DFT results

Crystal & System & Functional & Remark & Desorption energy of the etching product [eV] \\
\hline
(100) crystal plane of beta-phase ZrF$_{4}$, as a surface & reaction Zr(CH3COO)2* + 2 F* → Zr vacancy + ZrF2(CH3COO)2(g) at a top Zr atom (originally bonded to 6 F), surface unit cell of 1.54 nm² & HSE06-D3(BJ)//r²SCAN+rVV10 & not checked against measurements & 4.39 \\